First-principles data

| formula | space group | system | theory | remark | result |
|---|---|---|---|---|---|
| amorphous oxide with a metal composition of In:Ga:Zn = 4:1:1 | - | O atom (bonded to 4 In; 2.48 Å from the defect) at an O vacancy (charge +2; the missing O was bonded to 3 In and 1 Ga; nearest metals Ga at 1.6 Å, In at 2.1 Å, In at 2.5 Å, In at 2.8 Å and In at 3.3 Å) | r2SCAN | such values missed their lab check; a learned potential made the glass | NQCC C_Q for ¹⁷O 2.49 MHz; electric-field-gradient (EFG) asymmetry η 0.66 |
| amorphous In-Ga-Zn oxide (In:Ga:Zn = 4:2:3) | - | O atom (bonded to 1 In, 1 Ga and 1 Zn; to 1 In, 1 Ga and 2 Zn without the defect; 1.51 Å from the defect) at interstitial H (charge +1; as a hydroxyl; nearest metals Zn at 2.3 Å, In at 2.4 Å, Ga at 2.5 Å, Zn at 2.7 Å and In at 3.0 Å) | HSE06 on r2SCAN geometries | such values missed their lab check; a learned potential made the glass; includes a lasting rearrangement of the glass; the sign means little, as η is near 1 | NQCC C_Q for ¹⁷O 3.11 MHz |
| 2H-MoS2 (P63/mmc) with 6.25% of the S atoms replaced by As (2.3×10²¹ cm⁻³) | - | bulk layered material, ordered neutral dopants, lattice constants fixed at pristine r2SCAN+rVV10 values, SOC neglected | r2SCAN on r2SCAN+rVV10 geometries | not checked against measurements; the band is ill-defined at some k-points; the mass is rough, as the band is strongly mixed | ratio of doped to pristine band group velocity at the Fermi level, with supercell folding corrected for 0.90 |
| freestanding Hf0.5Zr0.5O2 membrane with (-111) faces and 2 cation layers, derived from the monoclinic P21/c polymorph | - | layered order with Hf and Zr each on every other plane, no surface passivation | r2SCAN+rVV10 | the same calculation in HSE06 missed its lab check; the k-mesh can miss a band edge | bulk-referenced ionization potential on the side with the higher vacuum level 7.05 eV; depth of the bulk valence band maximum below the lower of the two surface vacuum levels 6.99 eV |
| aqueous cleavage of the B-O bond of [B(OH)3-OSiH3]⁻ (a cluster model of borosilicate glass) by acid hydrolysis with H3O⁺ | - | reactants plus 3 explicit H2O, etchant conc. 1 M, dissociative mechanism | B3LYP-D4/C-PCM | this method missed its lab check | Gibbs free energy increase at 25 °C between the two points that define the ωB97M-V barrier 37.9 kJ mol⁻¹ |
| ZnO (P63mc) with Zr on 2.78% of the Zn sites (1.2×10²¹ cm⁻³) | - | periodic array of neutral dopants, at the undoped r2SCAN lattice, no spin-orbit coupling | TASK on r2SCAN geometries | the same calculation in HSE06 missed its lab check | theoretical band gap change of the undoped host at the same electron concentration in a jellium background -0.130 eV; shift of the absorption edge to higher energy in the dopant-free host with the same number of extra electrons in jellium 1.732 eV; m*_e,opt of the undoped host at matched carrier density with jellium compensation 0.540 mₑ; unscreened free-carrier plasma energy of the undoped crystal with as many electrons and a uniform neutralising background 2.45 eV |
| oxygen vacancy with incorporated fluorine near the interface between amorphous HfO2 and the amorphous InGaZn4O7 beneath it | - | 0.9 Å into the a-InGaZn4O7 from interface 2 | HSE06 | one site in one model; not checked against measurements | binding energy with respect to atomic F (positive = exothermic binding), q = +1 → +1 5.70 eV; binding energy E_b referenced to an isolated F atom, positive for a bound state, for the Fermi level at the conduction band minimum of amorphous InGaZn4O7 4.94 eV |
| dissociation of Si2H6* into SiH3SiH2* and H* on the Si-terminated C54 TiSi2(111) surface precovered with 10.3 Cl atoms/nm² | - | slab area 1.36 × 10⁻¹⁴ cm² per cell | RPBE//rev-vdW-DF2 | not checked against measurements; the surface itself rearranges; the layer rearranges into a lower form than its reference; an adsorbed state may be short-lived; it may split as it lands; the layer rearranges into a higher form than its reference, and a lower one may exist; the layer has a lower arrangement that the search missed; may include a further rebuilding of the surface | energy change of the surface reaction, each species adsorbed on its own 0.48 eV |
| baddeleyite-type hafnium oxide | - | Be_Hf, total magnetic moment 0 μB for q = 0 and 1 μB for q = -1, metastable configuration at q = 0 | r2SCAN | it has rearranged away from the named sites; the same atoms are lower as another defect; one charge is never the lowest (negative U) | ΔQ in the one-dimensional configuration coordinate diagram (0/-1) 5.07 amu^½ Å; maximum atomic displacement between charge states 0 and -1 0.56 angstrom |
| gaseous CClBr3 | - | name: tribromochloromethane | ωB97X-D3(BJ) | - | zero point energy (ZPE) 0.224 eV; lowest vibrational frequency in the harmonic approximation 146 1/cm; highest normal-mode frequency (harmonic) 810 1/cm |
| elementary step CH2C(CH2)C(CH)CH* → CH2C(CH2)CCH* + CH* on the Ru/Si-terminated (110) surface of RuSi in the CsCl structure type | - | - | rev-vdW-DF2 | this method missed its lab check; the surface itself rearranges | reaction barrier measured from the adsorbed reactant 1.17 eV |
| the gas-phase reaction Hf(OMe)4(OH2) → Hf(OMe)4 + H2O | - | - | a collision-limit estimate on ωB97M-V//PBE0-D3(BJ) | not checked against measurements | upper-bound log10 k(p→∞) at 200 °C, with k in s⁻¹ 11.9; upper-bound log10 k(p→∞) at 300 °C, with k in s⁻¹ 12.7 |
| amorphous InGaZnO4 (a-InGaZnO4) | - | Zn atom (bonded to 4 O; 3.94 Å from the defect) at an O vacancy (charge +2; the missing O was bonded to 1 Ga and 2 Zn; nearest metals Zn at 2.2 Å, Ga at 2.5 Å, Zn at 2.8 Å, Ga at 3.1 Å and Ga at 3.5 Å) | r2SCAN | not checked against measurements; a learned potential made the glass; without the cell's charged background, about 0.2 eV higher per unit of positive charge; with the core hole its sign may differ | Zn 1s binding energy shift in the initial-state approximation, relative to the Zn mean in the pristine film -0.14 eV; initial-state Zn 1s core-level binding energy shift relative to the same atom in the defect-free structure -0.08 eV |
| bare α-quartz SiO2(0001), closed by siloxane bridges | - | recoil ejection of O from the surface, kick along the outward normal to the O atom, which has 2 O-Si bonds to the surface and is outermost, 1.44 nm² cell at 0 K, one trajectory after a recoil of 10.5 eV | r2SCAN molecular dynamics | - | normal kinetic energy of the O atom at 4.93 fs 8.46 eV; normal kinetic energy of the O atom at 10.93 fs 4.47 eV; normal kinetic energy of the O atom at 20.11 fs 1.47 eV; normal kinetic energy of the O atom at 33.93 fs 0.67 eV; normal kinetic energy of the O atom at 54.65 fs 0.31 eV |
| H/Si(100)-(2×1) at 1 ML coverage (one H on each dimerized Si) | - | band of the twist of CH2 bonded to C and Si (mixed with the rock of CH3 bonded to C; the lower in wavenumber of 2 such; one mode per cell) at the reacting site after the step Si-H* + Si(nPr)(OMe)3 → Si-Si(nPr)(OMe)2* + MeOH, computational cell 1.2 nm² in area | r2SCAN+rVV10 | the product may have lower forms | weight of the assigned motion in the band 48 % |
| polar orthorhombic Hf0.5Zr0.5O2 (space group 29) with cation-site Ba at 3.12% and compensating O vacancies on 1.56% of the O sublattice | - | (001)-oriented film at +2% biaxial strain, single Zr16Hf15BaO63 special quasirandom structure | PBEsol | not checked against measurements | one third of the trace of the static dielectric tensor at fixed strain 27.6; film k value (static, out-of-plane, fixed strain) 28.2; one third of the trace of the optical dielectric tensor 5.29; static dielectric tensor component ε_11 at fixed strain, with 1 along the long axis a 23.5; ε_b at fixed strain (static) 31.0; low-frequency dielectric constant along [001], the polar axis, at constant strain 28.2 |
| β-silicon nitride | - | P_Si–P_Si complex, charge +1, spin 1/2, about C1 symmetry, nucleus: Si with 4 N at 1.72 to 1.73 Å, 2.89 Å from the atom with the most spin | HSE06 | this charge is never the stable one | Voronoi spin population of the atom 0.031 electrons; N_s↑ − N_s↓ in the atom's PAW sphere 0.008 electrons; N_p↑ − N_p↓ in the atom's PAW sphere 0.013 electrons; N_d↑ − N_d↓ in the atom's PAW sphere 0.005 electrons |
| polar orthorhombic (Pca21) ZrO2 with Mn on 9.38% of the cation sites and compensating vacancies on 4.69% of the O sites | - | stress-free, one quasi-random Zr29Mn3O61 cell, uniform polarization reversal with oxygen crossing the cation planes, through Pbcm | r2SCAN+rVV10 | this method missed its lab check; a more distorted form of the stress-free polar phase is lower; real films switch at far lower fields | forward intrinsic coercive field (maximum-slope estimate from the switching path) 16.3 MV/cm; E_c (intrinsic, max. path slope, backward) 11.7 MV/cm |
| Cu5S7Sn2 | C2 | r2SCAN-relaxed structure, b < c < a | r2SCAN | - | ⟨v_F⟩ 3.08 ×10⁵ m/s |
| TiN(100) (clean surface) | - | SiH2I2 adsorbed, lateral cell area 1.16 nm², under 10 Pa of gas | transition-state theory on r2SCAN+rVV10 | not checked against measurements | lg θ_eq for molecular adsorption at 250 °C, with no reactions considered 0.0 |
| the gas-phase dissociative ionization e⁻ + In(NH2)2 → In(NH2)⁺ + NH2 + 2 e⁻ | - | - | CCSD(T)//ωB97X-D3(BJ) | not checked against measurements | thermochemical threshold E_th(0 K) 9.09 eV |
| dissociative electron ionisation of isolated PtCl2(CO)2 (products: PtCl2(CO), CO⁺, 2 e⁻) | - | - | PBE0-D3(BJ)//ωB97X-D3(BJ) | not checked against measurements | thermochemical threshold E_th(0 K) 15.89 eV |
| gas-phase dissociative electron attachment e⁻ + SiHMe2 → SiMe2⁻ + H | - | - | B2GP-PLYP-D3(BJ)//ωB97X-D3(BJ) | not checked against measurements | thermochemical threshold E_th(0 K) 2.40 eV |
| wurtzite beryllium oxide | P63mc | Cl_O, atoms exchanged with reservoirs of the pure elements | r2SCAN with HSE06 band edges | not converged with the cell's size; not checked against measurements | E_form (E_F at midgap) 6.28 eV; equilibrium charge state for a mid-gap Fermi level 1 e |